First-principles data

PET-OMat-S (machine-learned potential) predicts that rhombohedral HgMg2S4Zn (R3m) has an average volume per atom of 23.3 Å³/atom.
revPBE0 predicts that orthorhombic HIrS2 (Pmn21) has a calculated direct band gap of 2.536 eV and a median optical excitation energy of 5.766 eV.
HSE06+D3 predicts that rhombohedral B4CCl6O (R3m) (at p = 0.5 GPa) has a calculated direct band gap of 5.452 eV.
DFT-r2SCAN predicts that orthorhombic Cr5Ta3 (Cmmm) (-1.5% [010] uniaxial strain) has an a-axis length of 6.064 Å, a lattice parameter b of 8.469 Å, a unit cell dimension c of 4.291 Å, a mass density of 12.10 g/cm^3, an average nearest-neighbor distance ⟨d_NN⟩ of 2.583 Å and a minimum distance from Cr to its nearest neighbors of 2.563 Å.
DD-RSH-CAM gives rhombohedral F6PbRe (R-3m) a highest spin moment of any atom of 1.873 μB.
SevenNet-l3i5 (machine-learned potential) gives Co5PdCu2 (R3m) a c44 of 50.59 GPa, a Poisson's ratio ν_H in the Hill approximation of 0.352, an isotropic aggregate V_P of 5.453 km s⁻¹, an isotropic aggregate V_S of 2.607 km s⁻¹ and an elastic Debye temperature θ_D of 383.3 K.
DFT-r2SCAN predicts that monoclinic InLaMgZn2 (C2) (remark: doubtful: it includes the strain energy of another functional's geometry) has a ΔE_f of -0.41 eV atom⁻¹.
MGGAC gives Al4CO4 (Cmc21) (+4.5% shear strain between [010] and [100]) a strong optical absorption onset E_onset at 10 μm⁻¹ of 5.978 eV, a R(589 nm) of 7.503 %, an index of refraction n for 589 nm light of 1.754, an extinction coefficient κ (λ = 589 nm) of 0.000, an index of refraction n for 193 nm light of 2.189 and an extinction coefficient κ (λ = 193 nm) of 0.242. In the lab, unstrained Al4CO4 (orthorhombic) shows a refractive index of 1.985 (at 589 nm, least principal value).
DFT-PBEsol predicts that cubic Co2GaHf (Pm-3m) has a N(E) within ~0.4 eV of E_F of 0.638 states/eV per atom, a DOS spin polarization near E_F of 7.59 %, a highest spin moment of any atom of 0.618 μB, a MAE (positive for easy axis) of 0.000 meV atom⁻¹, a volumetric magnetocrystalline anisotropy K_mc (positive for easy axis, negative for easy plane) of 0.000 MJ/m³ and an orbital magnetic moment μ_L of the most magnetic species of 0.030 μB.
r²SCAN+D3(BJ) gives triclinic C8H9NSe (P-1) (at p = 1.5 GPa) a minimum optical phonon frequency ω_min at the Γ point (imaginary modes negative) of 60.50 cm^-1.
WC predicts that tetragonal MnMo7 (P4/mmm) (+1.6% (100) biaxial strain) has a total magnetic moment per atom of 0.17 μB/atom.
DFT-r2SCAN gives CuMoF6 (R-3) a N(E) within ~0.2 eV of E_F of 0.533 states/eV per atom, a DOS spin polarization near E_F of 100 % and a highest spin moment of any atom of 1.391 μB.